| compound | system | method | remark | nuclear quadrupole coupling constant C_Q of ¹⁷O [MHz] |
|---|---|---|---|---|
| amorphous InGaZnO4 (cooled at 3 K/ps) | O atom (bonded to 1 Ga and 3 Zn; 3.06 Å from the defect) at an O vacancy (charge 0; the missing O was bonded to 2 In and 1 Zn; nearest metals Zn at 1.6 Å, In at 1.9 Å, In at 1.9 Å, Ga at 3.3 Å and Zn at 3.6 Å) | LAK on r2SCAN geometries | such values missed their lab check; a learned potential made the glass | -2.58 |